Within r2SCAN, an O atom (bonded to 1 In and 3 Zn; 4.00 Å from the defect) at an O vacancy holding one H (charge +1; as H on metal; the missing O was bonded to 1 Ga and 2 Zn; nearest metals Ga at 1.7 Å, Zn at 2.2 Å, Zn at 2.3 Å, Ga at 3.2 Å and Ga at 3.4 Å) in InGaZnO$_4$ in the amorphous state (remark: such values missed their lab check; a learned potential made the glass) is found to have a ¹⁷O quadrupole coupling C_Q (eQV_zz/h) of -2.54 MHz and an asymmetry parameter η of the electric field gradient tensor of 0.35.